Calculated properties

crystal  case  functional  surface formation energy [J/m2]
hexagonal close-packed Rh (11-20)  9.5 Å film  MEAM (force field)  2.89